{"formula": "SnGeSi4", "sg": "P-3m1", "xc": "HSE12", "remark": "doubtful", "calculated energy band gap [eV]": 0.46}